{"formula": "TaW3Mo4", "sg": "Pmmm, no. 47", "case": "neutral tungsten monovacancy (V_W) (site 1 of 2), calculated in a cell of 32 atoms", "xc": "HSE", "mean density of states in a window of roughly ±0.4 eV centred on EF [states/eV per atom]": 0.453}
{"formula": "Ag5Cu2", "sg": "I4/mmm", "case": "Au substituting for Ag (site 3 of 3), 1 in 25", "xc": "r²SCAN+D4", "mean density of states in a window of roughly ±0.4 eV centred on EF [states/eV per atom]": 0.269}
{"formula": "Hf2TiSnTe2S6", "sg": "Pm, no. 6", "xc": "SOGGA", "mean density of states in a window of roughly ±0.4 eV centred on EF [states/eV per atom]": 0.242}
{"formula": "CaRh3Sn2", "sg": "P6mm, no. 183", "case": "neutral rhodium monovacancy (V_Rh), calculated in a cell of 36 atoms", "xc": "r²SCAN", "mean density of states in a window of roughly ±0.4 eV centred on EF [states/eV per atom]": 0.469}